[r²SCAN with semicore states] amorphous gallium-zinc oxide (2:1 Ga:Zn), O atom (bonded to 2 Ga and 1 Zn at 1.86 to 2.01 Å), quenched structure 7, no defects (remark: such values missed their lab check; a learned potential made the glass): ¹⁷O NMR quadrupolar coupling parameter C_Q = 4.70 MHz
[HSE06 on r²SCAN geometries] non-crystalline In–Ga–Zn oxide with [In]:[Ga]:[Zn] = 1:4:1, O atom (bonded to 1 In, 2 Ga and 1 Zn; 3.06 Å from the defect) at interstitial H (charge -1; as H on metal; nearest metals Zn at 1.7 Å, Zn at 1.7 Å, Ga at 2.6 Å, Ga at 3.1 Å and In at 3.3 Å) (remark: such values missed their lab check; a learned potential made the glass; usually not the lowest form at this charge): ¹⁷O NMR quadrupolar coupling parameter C_Q = 2.62 MHz